DFT results

Formula	System	Method	Remark	Infrared intensity gained (per cell, as that of one line of the same height) [km/mol]
α-cristobalite SiO2(101) with 4.9 single silanols per nm²	gain peak (mostly the O-H stretch of hydrogen-bonded OH bonded to Si) in the infrared difference spectrum (after less before, reacting groups only, field normal to the surface, 20 cm-1 line width) of the step Hf-O-H* + SiH(NMe2)3 → Hf-O-SiH(NMe2)2* + HNMe2 (earlier: HfCl4 binds at O-H and loses Cl as HCl, then H2O replaces the grafted group's Cl with OH, releasing HCl (three times)), 1.6 nm² cell	r2SCAN+rVV10	not checked against measurements; the product may have lower forms	720